Simulation summary

Within r2SCAN+rVV10//rev-vdW-DF2, the reaction Ti(CH3)Cl3* → Ti(CH2)Cl3* + H* on Si-terminated C54-TiSi2(111) precovered with 8.8 CH3 per nm² (1.36 nm² cell) (remark: the same calculation in rev-vdW-DF2 missed its lab check on clean surfaces' barriers; the surface itself rearranges; the layer rearranges into a higher form than its reference, and a lower one may exist; may include a further rebuilding of the surface) is found to have a transition-state energy referenced to the vapour-phase reactant of 1.61 eV.

the displacement of 3 H2O from [Zn(H2O)6]²⁺(aq) by C5H7NO4²⁻(aq) to form [Zn(C5H7NO4)(H2O)3](aq) (ligand, in any protonation state: L-glutamate) was studied in LC-ωPBE-D3(BJ)/SMD//B3LYP-D4 with no outer waters (remark: the same calculation in ωB97M-V/SMD missed its lab check; the method's mean absolute error on like measurements is 10.4 log units), where its log K for binding at 25 °C equals 19.5.

Within optB88-vdW//rev-vdW-DF2, CHCCCHCO adsorbed on Ir(100) (remark: the same calculation in rev-vdW-DF2 missed its lab check) is found to have a formation energy relative to CH4(g), H2O(g) and H2(g) of 5.53 eV.

An In atom (with a share of the trapped electrons; neighbours O at 2.18, 2.20, 2.35 and 2.49 Å; nearest metal In at 2.78 Å; 4.08 Å from the defect) at interstitial H (charge -1; as a hydroxyl; nearest metals Ga at 2.3 Å, Ga at 2.5 Å, Ga at 2.5 Å, Ga at 2.6 Å and In at 3.0 Å) in non-crystalline In-Ga oxide of metal composition In:Ga = 1:2 was studied in DFT-r2SCAN (remark: such values missed their lab check, which had only other elements; a learned potential made the glass; metals trap two of the electrons, and in HSE06 such forms are almost never as stable as charge +1; includes a lasting rearrangement of the glass), where its ¹¹⁵In quadrupole coupling C_Q (eQV_zz/h) equals -346 MHz and its quadrupole asymmetry parameter η equals 0.38.